Cs3Bi2Br9 (space group P-3m1), -3% biaxial strain in the (0001) plane | r²SCAN | ΔE vs. the undeformed cell: 5.712 meV atom⁻¹ | average in-plane stress (tensile positive): -0.837 GPa
alpha-GeTe, (10-10) biaxial strain, ε_∥ = -2.4%, ε_⊥ = 0 | LDA | ΔE vs. the undeformed cell: 12.76 meV atom⁻¹ | average in-plane stress (tensile positive): -3.445 GPa
TlGaSSe (space group C2/m), ε_[100] = +3%, uniaxial | SCAN+rVV10 | ΔE vs. the undeformed cell: 3.393 meV atom⁻¹ | axial stress under uniaxial loading (tensile positive): 1.388 GPa
AlInO2 (space group I4mm), ε_[110] = -1%, uniaxial | MACE-MPA-0 (machine-learned potential) | ΔE vs. the undeformed cell: 1.127 meV atom⁻¹ | axial stress under uniaxial loading (tensile positive): -2.341 GPa
TiPdAl (space group P63/mmc), +2% biaxial strain in the (0001) plane | PET-OMAD-S (machine-learned potential) | ΔE vs. the undeformed cell: 11.04 meV atom⁻¹ | average in-plane stress (tensile positive): 5.715 GPa
SnGeSeTe (space group P21/m), ε_[010] = -1%, uniaxial | rVV10 | ΔE vs. the undeformed cell: 0.389 meV atom⁻¹ | axial stress under uniaxial loading (tensile positive): -0.427 GPa
Li2O (space group Fm-3m), (110) biaxial strain, ε_∥ = +2.4%, ε_⊥ = 0 | rigid-ion Morse (force field) | ΔE vs. the undeformed cell: 7.944 meV atom⁻¹ | average in-plane stress (tensile positive): 6.027 GPa
In4AsPSb2 (space group I-4), ε_[001] = +1%, uniaxial | GGA-PBEsol | ΔE vs. the undeformed cell: 0.406 meV atom⁻¹ | axial stress under uniaxial loading (tensile positive): 0.416 GPa
ScGaN2 (space group Cm), +2% strain along the [010] axis, no transverse cell relaxation | r²SCAN | ΔE vs. the undeformed cell: 4.227 meV atom⁻¹ | axial stress under uniaxial loading (tensile positive): 5.311 GPa
B2NP (space group I-42d), -2.4% biaxial strain in the (001) plane | GGA-PBEsol | ΔE vs. the undeformed cell: 17.55 meV atom⁻¹ | average in-plane stress (tensile positive): -14.17 GPa
B1 AlN, -3.6% (001) biaxial strain | WC | ΔE vs. the undeformed cell: 39.39 meV atom⁻¹ | average in-plane stress (tensile positive): -22.84 GPa
Cd2SnPbGe2P2As2 (space group P1), +0.8% (100) biaxial strain | HSE06 | ΔE vs. the undeformed cell: 0.969 meV atom⁻¹ | average in-plane stress (tensile positive): 0.768 GPa
2H-GaAs, (11-20) biaxial strain, ε_∥ = +3%, ε_⊥ = 0 | LDA | ΔE vs. the undeformed cell: 20.97 meV atom⁻¹ | average in-plane stress (tensile positive): 4.692 GPa
fluorite CeO2, +1.5% strain along the [001] axis, no transverse cell relaxation | r²SCAN | ΔE vs. the undeformed cell: 2.840 meV atom⁻¹ | axial stress under uniaxial loading (tensile positive): 5.300 GPa
In2ZrF6 (space group P-3m1), -3.6% (0001) biaxial strain | LDA | ΔE vs. the undeformed cell: 7.223 meV atom⁻¹ | average in-plane stress (tensile positive): -1.817 GPa
Zr3SSe5 (space group P3m1), (0001) biaxial strain, ε_∥ = +2%, ε_⊥ = 0 | LDA | ΔE vs. the undeformed cell: 7.304 meV atom⁻¹ | average in-plane stress (tensile positive): 2.640 GPa
hexagonal InGaO3 (space group P63/mmc), +2.25% shear strain between [0001] and [11-20] | SCAN+rVV10 | ΔE vs. the undeformed cell: 0.473 meV atom⁻¹ | shear stress τ: 2.240 GPa
Sr2Ru4Ge2AsP (space group Amm2), +2% (100) biaxial strain | r²SCAN | ΔE vs. the undeformed cell: 8.435 meV atom⁻¹ | average in-plane stress (tensile positive): 3.422 GPa
lithium niobate-type MgTiO3, -1% (10-10) biaxial strain | optPBE-vdW | ΔE vs. the undeformed cell: 2.025 meV atom⁻¹ | average in-plane stress (tensile positive): -2.968 GPa
Ga2NAs (space group P3m1), +0.5% (0001) biaxial strain | PET-MAD-S 1.6 (machine-learned potential) | ΔE vs. the undeformed cell: 0.494 meV atom⁻¹ | average in-plane stress (tensile positive): 0.939 GPa
alpha-ZnP2 (space group P43212), -2.25% uniaxial strain along [001] | GGA-PBEsol | ΔE vs. the undeformed cell: 3.140 meV atom⁻¹ | axial stress under uniaxial loading (tensile positive): -2.278 GPa
In3Al2As5 (space group R3m), +4.5% strain along the [0001] axis, no transverse cell relaxation | vdW-DF3-opt1 | ΔE vs. the undeformed cell: 17.56 meV atom⁻¹ | axial stress under uniaxial loading (tensile positive): 4.685 GPa
BaSrSn2N4 (space group I-4), ε_[110] = +1%, uniaxial | GGA-PBEsol | ΔE vs. the undeformed cell: 0.163 meV atom⁻¹ | axial stress under uniaxial loading (tensile positive): 0.310 GPa
Pb6CdSTe6 (space group R3m), +0.75% biaxial strain in the (0001) plane | GGA-PBEsol | ΔE vs. the undeformed cell: 0.693 meV atom⁻¹ | average in-plane stress (tensile positive): 0.471 GPa